| compound | space group | method | field gradient Vzz (N) [×10²¹ V/m²] | field gradient's asymmetry (N) | quadrupole coupling size (N) [MHz] | highest NQR line (N) [MHz] |
|---|---|---|---|---|---|---|
| triclinic C$_{22}$H$_{34}$I$_{6}$N$_{2}$Pd$_{2}$ | P$\bar{1}$, triclinic | r2SCAN+rVV10 | -2.05 | 0.12 | 1.02 | 0.791 |